{"formula": "a-SiO2 covered by tungsten", "xc": "r2SCAN", "remark": "a learned potential made the glass", "effective metal work function [eV]": 4.236, "electrode work function (WF) after interface cleavage [eV]": 4.338}
{"formula": "NiZr on amorphous ZrO2", "xc": "r2SCAN", "remark": "a learned potential made the glass; this method failed a lab check: effective work function on HfO₂", "effective metal work function [eV]": 3.697}
{"formula": "a-Al2O3 covered by crystalline Hf3YC4, interfacial oxygen 7 nm⁻²", "xc": "r2SCAN", "remark": "a learned potential made the glass; this method failed its lab check", "effective metal work function [eV]": 4.122}
{"formula": "a-Al2O3 covered by largely disordered YZr, interfacial oxygen 2 nm⁻²", "xc": "r2SCAN", "remark": "a learned potential made the glass; this method failed its lab check", "effective metal work function [eV]": 3.347}
{"formula": "a-HfO2 covered by largely disordered Sc3Ru, interfacial oxygen 7 nm⁻²", "xc": "r2SCAN", "remark": "a learned potential made the glass; this method failed its lab check", "effective metal work function [eV]": 3.294}
{"formula": "a-SiO2 covered by Cr3Ta", "xc": "r2SCAN", "remark": "a learned potential made the glass", "effective metal work function [eV]": 3.955, "electrode work function (WF) after interface cleavage [eV]": 4.009, "unrelaxed Wad [J m-2]": 2.105}
{"formula": "a-Al2O3 covered by Ru3Be", "xc": "r2SCAN", "remark": "a learned potential made the glass; this method failed a lab check: effective work function on HfO₂", "effective metal work function [eV]": 4.349}
{"formula": "crystalline Zr3W on amorphous ZrO2", "xc": "r2SCAN", "remark": "a learned potential made the glass; this method failed its lab check", "effective metal work function [eV]": 3.603}
{"formula": "a-HfO2 covered by crystalline vanadium", "xc": "r2SCAN", "remark": "a learned potential made the glass; this method failed its lab check", "effective metal work function [eV]": 3.795}
{"formula": "crystalline Lu on amorphous HfO2", "xc": "r2SCAN", "remark": "a learned potential made the glass; this method failed its lab check", "effective metal work function [eV]": 3.410}
{"formula": "a-Al2O3 covered by PdZr", "xc": "r2SCAN", "remark": "a learned potential made the glass; this method failed a lab check: effective work function on HfO₂", "effective metal work function [eV]": 3.951}
{"formula": "Sb3Sr on amorphous HfSiO4", "xc": "r2SCAN", "remark": "a learned potential made the glass; this method failed a lab check: effective work function on HfO₂", "effective metal work function [eV]": 3.845}